{"compound": "tetragonal Ti2N", "space_group": "P42/mnm", "system": "F(i) defect, lowest-energy site, F coordinated by 6 Ti and 2 N, F from HF with H2 as by-product", "method": "PBEsol on rescaled r²SCAN geometries", "remark": "not checked against measurements", "solution energy (without zero-point energy) [eV]": 0.30, "solution energy (with zero-point energy from r2SCAN) [eV]": 0.24}
{"compound": "added La atom in a-SiBCN (8% H)", "system": "charge state +3, E_F at midgap, averaged over the lowest-energy site of each cell", "method": "r²SCAN", "remark": "not checked against measurements; the glass is a bond-switching model; the guest binds to a flaw of the glass in some cells; the glass settled further in some cells", "solution energy (against bulk La) [eV]": -1.89, "solution energy (against a free La atom) [eV]": -5.82}